[MACE-MPA-0 (machine-learned potential)] MgCr2Te4 (space group Fd-3m), neutral Cr vacancy, 28-atom cell, from the pure elements: formation enthalpy = 1.84 eV